Computed values

* Ba2PtCuSb2 in P-6m2, No. 187: r²SCAN D(E) averaged from about 0.2 eV below to about 0.2 eV above E_F 0.410 states/eV per atom, direction-averaged ω_p 3.171 eV, free-carrier plasma energy in the ab plane 3.880 eV, Drude ħω_p (c-axis component) 0.228 eV, orientationally averaged ρλ figure of merit 34.63 10⁻¹⁶ Ω m², basal-plane ρλ 23.30 10⁻¹⁶ Ω m²
* ordered MgSe0.5Te0.5 in P3m1, No. 156: r²SCAN lowest Γ-point phonon frequency excluding acoustic modes (imaginary reported as negative) 51.10 1/cm, average lattice thermal conductivity at room temperature 12.65 W/(m K), basal-plane (⊥ c) lattice thermal conductivity at room temperature 13.44 W/(m K), phonon thermal conductivity along the c-axis at room temperature 11.07 W/(m K), directionally averaged lattice thermal conductivity at room temperature without isotope scattering 13.39 W/(m K)
* ordered La2GeBr1.5Cl0.5 in Cm, No. 8: r²SCAN hole effective mass (harmonic mean over directions) 0.956 m0
* CsRbO2Cl in Cm, No. 8: HSEsol+SOC (remark: doubtful: the average over energy may be far from the value at the Fermi level itself, and can even change the other way) D(E) averaged from about 0.4 eV below to about 0.4 eV above E_F 0.518 states/eV per atom
* YScCu2Ga2 in P-3m1: HSE06 average volume per atom 18 Å^3/atom
* MgIn3 in Pm-3m, No. 221: HISS+SOC computed bandgap 0.0 eV
* ZnSiSe3 in R-3: r2SCAN+D3(BJ)-ATM hole effective mass (harmonic mean over directions) 0.369 m0
* CdSbSe3 in R-3, No. 148: MACE-MPA-0+D3(BJ) (machine-learned potential) average volume per atom 28 Å^3/atom
* Ga6P3As2Sb in P3m1: r²SCAN (remark: without LO-TO splitting) highest Γ-point phonon frequency 372 1/cm
* WTiSe3Te in P3m1, No. 156: rVV10 average volume per atom 23 Å^3/atom
* YAuS2 in P2/m, No. 10: HSE06 formation energy per atom -1.4 eV per atom
* In3TaS4 in I-43m, No. 217: HSE06 computed bandgap 2.7 eV
* Ru2Al2Ge in P-3m1, No. 164: HSE06 formation energy per atom -0.5 eV per atom
* CaAuAs in I41md, No. 109: HSE06 (remark: doubtful: it includes the strain energy of another functional's geometry) energy difference ΔE with respect to the P63mc phase 81.97 meV per atom
* PbSi7C2Ge6 in Imm2, No. 44, +1.6% uniaxial strain along [001], other dimensions held: WC D(E) averaged from about 0.4 eV below to about 0.4 eV above E_F 0.230 states/eV per atom
* Zr4Si2CN in P-3m1, No. 164: HSE06 compression modulus 172 GPa